[r2SCAN meta-GGA] tetragonal NiRhSi (P4/nmm): electric field gradient (EFG) V_zz at silicon nuclei = -1.98 ×10²¹ V/m², asymmetry parameter η of the Si EFG tensor = 0.00
[r2SCAN meta-GGA] tetragonal Cu6TiTaS8 (P-4m2): interband imaginary permittivity ε″ at 3 eV = 6.0, interband imaginary permittivity ε″ at 5 eV = 4.4
[r2SCAN meta-GGA] triclinic Hf7ZrO16 (P-1): elastic stiffness constant C45 = 8.8 GPa, elastic stiffness constant C46 = -14.6 GPa, elastic stiffness constant C56 = 11.1 GPa
[r2SCAN+rVV10] trigonal SrLaPd2Sb2 (P-3m1): electric field gradient (EFG) V_zz at strontium nuclei = -1.61 ×10²¹ V/m², asymmetry parameter η of the Sr EFG tensor = 0.00, magnitude of C_Q(Sr) = 11.9 MHz, position of the highest-frequency peak in the strontium NQR spectrum = 1.98 MHz, electric field gradient (EFG) V_zz at lanthanum nuclei = -0.70 ×10²¹ V/m², asymmetry parameter η of the La EFG tensor = 0.00